HSE06 gives a (11-20) film of ScAlN2 (about 8 Å thick ({110} on the underlying cubic axes)) a calculated band gap Eg of 1.7 eV.